DFT results

HfTi3Pt18In2 (space group I4mm) / PET-OMAD-S (machine-learned potential) / bulk modulus B 225 GPa
BaIn$_6$Ga$_2$ (space group P4/mmm) / HSE06 / bulk modulus B 38 GPa
Hf$_2$Ir (space group Fd$\bar{3}$m) / PET-OMAD-S (machine-learned potential) / bulk modulus B 154 GPa
Fe$_3$Sn (space group Fm$\bar{3}$m) / MACE-MPA-0 (machine-learned potential) / bulk modulus B 161 GPa
TaNb3C2 (space group Pmn21) / PET-MAD-S 1.6 (machine-learned potential) / bulk modulus B 215 GPa
ScZrTiAl (space group P4/nmm) / PBEsol / bulk modulus B 92 GPa
CdHg$_5$S$_2$Se$_4$ (space group P1) / PET-OMAD-S (machine-learned potential) / bulk modulus B 52 GPa
HfRuNiZn (space group Pmmm) / HSE06 / bulk modulus B 180 GPa